According to r2SCAN+rVV10//rev-vdW-DF2, AlH2I* → AlHI* + H* on Al/Cu-terminated θ-CuAl2(101) (remark: the same calculation in rev-vdW-DF2 missed its lab check) has an E_TS − E_IS, with the adsorbed reactant as initial state of 0.10 eV and a transition-state energy relative to the gas-phase reactant of -1.72 eV.
According to optB88-vdW//rev-vdW-DF2, the reaction Mo((CH3)3CN)2(N(CH3)2)2* → Mo((CH3)3CN)(N(CH3)2)2* + (CH3)3CN* on Mo(321) precovered with 9.0 NH per nm² (1.67 nm² cell) (remark: the same calculation in rev-vdW-DF2 missed its lab check on clean surfaces' barriers; the layer rearranges into a higher form than its reference, and a lower one may exist; it may split as it lands; the barrier may be far too high, as the path may not begin at the reactant's lowest pose; the search may have missed a lower arrangement of the layer; DFT didn't follow the whole path) has an E_TS − E_IS, with the adsorbed reactant as initial state of 2.56 eV.
According to r2SCAN+rVV10//rev-vdW-DF2, CH3CH2I(a) → CH2CH2I(a) + H(a) on Ru(0001) precovered with 1.3 2,3-dimethylbutadiene/nm² (1.59 nm² cell, dmbd: 2,3-dimethylbutadiene) (remark: the same calculation in rev-vdW-DF2 missed its lab check on clean surfaces' barriers; a reactant or product has no intact minimum; further bonds break past the saddle) has an E_TS − E_IS, with the adsorbed reactant as initial state of 0.18 eV.
At the rev-vdW-DF2 level, the dissociation step *CHCN → *CH + *CN on the (110) facet of CoSi2 terminated by both Co and Si (remark: this method missed its lab check; the barrier may be too low, as DFT didn't follow the whole path) shows an E_TS − E_IS, with the adsorbed reactant as initial state of 1.22 eV.